Computed values

## amorphous In-Ga-Zn oxide (In:Ga:Zn = 1:2:1), H atom (neighbours In at 1.70 Å (which has 5 O); nearest O at 2.17 and 2.64 Å) at interstitial H (charge -1; as H on metal; nearest metals In at 1.7 Å, Ga at 2.5 Å, Ga at 3.1 Å, Ga at 3.1 Å and In at 3.2 Å)
r²SCAN results
remark: such values missed their lab check, which had only other elements; a learned potential made the glass; usually not the lowest form at this charge
²H quadrupole coupling constant C_Q: 0.066 MHz
asymmetry ηQ of the quadrupole coupling tensor: 0.08

## amorphous Ga-Zn oxide (Ga:Zn = 5:1), O atom (bonded to 2 Ga and 1 Zn; 3.92 Å from the defect) at an O vacancy (charge +2; the missing O was bonded to 3 Ga; nearest metals Ga at 2.2 Å, Ga at 2.5 Å, Ga at 2.6 Å, Ga at 3.1 Å and Zn at 3.1 Å)
HSE06 on r2SCAN geometries results
remark: such values missed their lab check; a learned potential made the glass; the sign means little, as η is near 1
¹⁷O quadrupolar coupling constant C_Q: 4.05 MHz

## zircon-type ZrSiO4, La–F defect pair (LaZr–FO), charge +1, spin 1/2, about C1 symmetry, nucleus: O with 1 Si at 1.66 Å and 2 Zr at 2.21 to 2.30 Å, 2.26 Å from the atom with the most spin
r2SCAN on HSE06 geometries results
remark: the defect's images may have set the spin's place; in a test radical the isotropic part was over 25% off the all-electron value
isotropic ¹⁷O HFCC: -64.6 MHz
¹⁷O anisotropic hfi parameter (A∥ − a)/2: -55.2 MHz

## Ir/Os(0001) (single adatom, B step, triangular microfacet)
PBEsol results
remark: the same calculation in r2SCAN+rVV10 missed its lab check on barriers
hopping activation energy on the upper side of the step, on the terrace: 0.729 eV
activation energy for adatom hopping along the foot of the step: 0.898 eV
E_hop for descent over the step (from the upper edge): 0.289 eV
step-edge (Ehrlich–Schwoebel) barrier for interlayer hopping, descent saddle minus terrace saddle: -0.421 eV

## monolayer of SnS-type GeSe containing an uncharged 180° domain wall, at -2% strain along the armchair axis with the other axis held, started on a row with an upper metal, two walls per 10 cells
r2SCAN+rVV10 results
remark: not checked against measurements; the wall may be at a saddle, and functionals differ widely
σDW (negative if stripe domains are more stable): 163.40 meV/Å
width of the domain wall from the steepest gradient between rows: 4.6 Å
peak polar displacement between the walls normalised to that of the uniformly polarised layer: 1.04

## a-SiOₓ (x = 1.5, Si44O66 model), reaction Si-O + NH3 → Si-NH2 + H-O of one molecule with one Si-O bond, lowest found in a search over such bonds
rev-vdW-DF2 on r2SCAN+rVV10 geometries results
remark: barely checked against measurements; the glass is a bond-switching model; probably about 0.2 eV too low, to judge by coupled cluster on molecules
energy of the transition state with respect to the separated reactants (free molecule and glass): 0.48 eV

## gaseous Sn(iPr)(NMe2), name: (dimethylamido)(isopropyl)tin
G0W0@ωB97X-D3(BJ)//ωB97X-D3(BJ) results
remark: not checked against measurements
vertical ionization energy from occupied level 8 (counted from the HOMO, degenerate levels as one): 13.6 eV
vertical ionization energy from occupied level 9 (counted from the HOMO, degenerate levels as one): 13.9 eV
vertical ionization energy from occupied level 10 (counted from the HOMO, degenerate levels as one): 14.7 eV
vertical ionization energy from occupied level 11 (counted from the HOMO, degenerate levels as one): 15.0 eV
vertical ionization energy from occupied level 12 (counted from the HOMO, degenerate levels as one): 15.3 eV
vertical ionization energy from occupied level 13 (counted from the HOMO, degenerate levels as one): 15.4 eV

## cubic Y2O3, H–Si defect pair (H_i–Si_Y), charge +2, C1 symmetry, local vibrational mode: the 2nd highest of 7, a bend or wag of H across its bond to O
r²SCAN results
harmonic wavenumber ν̃: 958 cm⁻¹
harmonic frequency ω with an O atom 0.99 Å away from the defect's H labeled as ¹⁸O instead of ¹⁶O: 955 cm⁻¹

## B–N bond breaking in the BN model cluster B(NH2)2–NHB(NH2)2 by HF in water, 3 further explicit waters, etchant at 1 mol/L, associative path
ωB97M-V/SMD//B3LYP-D4 results
remark: this method missed its lab check
product-complex free energy at 25 °C, referenced to the free reactants: -45.9 kJ/mol

## cubic BAs, Mo in an interstitial position (Mo_i), neutral, 1e20 defects/cm³
PBEsol (partly with r2SCAN force constants) + T-matrix and Boltzmann transport results
remark: the same calculation in r2SCAN missed its lab check; from a small supercell, whose images affect the defect strongly; the force constants are rough
suppression of the phonon thermal conductivity at room temperature: 93 %
increase in inverse thermal conductivity at room temperature: 10 m K/kW

## reaction of Pt(CH3)2(CO)2 gas with 2 H2O gas to form solid platinum, 4 CO(g) and 5 H2(g)
ωB97M-V with measured sublimation enthalpies results
remark: this method missed its lab check
enthalpy of reaction at 298 K: 2.62 eV

## neutral aqueous hydrolysis of Zr(OH)3–OZr(OH)3 (a cluster mimicking ZrO2) at the Zr–O bond, 6 further explicit waters, in pure water, hydrolysis
PBE0-D3(BJ)/SMD//B3LYP-D4 results
remark: this method missed its lab check; the change with temperature is unreliable; the metal has fewer neighbors than in many solids, so may react far more easily than its film; the metal may hold too few waters; ωB97M-V's barriers on metals are below measured ones; forms with a further bridge, which can be much lower, were left out
base-10 logarithm of the per-bond Eyring rate (s⁻¹) in neat water at 80 °C: 7.3
base-10 logarithm of the per-bond Eyring rate (s⁻¹) in neat water at 160 °C: 8.2